r2SCAN run on monoclinic Ca3Au4Ge2 (110) surface in C2/m, 8.2 Å film finished: average nearest-neighbour interatomic distance = 2.708 angstrom, film thickness measured between the outermost atomic centers = 7.161 angstrom, shortest interatomic distance d_min = 2.530 angstrom
HISS run on rhombohedral CoCu6Al (11-20) surface in R-3m, 10.1 Å film finished: density of states within about 0.2 eV of the Fermi energy = 0.274 states/eV per atom, maximum local spin moment = 1.959 μ_B
HSE06+D3 run on WMoSSe3 in Pmc21, sheet, 3 layers finished: theoretical bandgap = 1.53 eV
r²SCAN+D3(BJ) run on K2PtCl6-type rubidium hexachlorozirconate, neutral Rb vacancy (V_Rb), 36-atom cell (remark: doubtful) finished: total magnetic moment per cell = 1 μ_B